Calculated properties

Calculations on TlAlTe2 (thallium aluminum telluride) in Immm with r2SCAN+rVV10 yield an E_f of -0.47 eV per atom.
Calculations on NaTbS2 (sodium terbium sulfide) in R-3m (gap: HSE06, wavelength: 589, thickness: 500) with an independent-particle absorption spectrum (PBE, shifted to HSE06's gap) yield an Abbe number Vd of 14.5.
Calculations on BiPtSe in P-3m1 with r2SCAN+rVV10 yield an E_f of -0.21 eV per atom.
With r2SCAN+rVV10, we obtain for Mn2CrF6 (manganese chromium fluoride) in P-1 a volume per atom of 12.8 Å³ per atom.